Computed values

Crystal	Space group	Theory	Computed band gap [eV]	experimental value
Mg2BeTeSe2	#156	G0W0 with spin-orbit coupling	3.7	-
CaI2	#164	HSE06 hybrid DFT	4.5	band gap 6.0 eV
YTa2NbO6	#63	HSE06 hybrid DFT	2.0	-
GeSi15C16	#217	HSE06 hybrid DFT	2.2	-